| Crystal | Space group | Theory | Formation energy from the elements [eV/atom] | measured |
|---|---|---|---|---|
| InI | Cmcm | PBEsol | -0.59 | formation enthalpy = -116 kJ/mol (298 K) |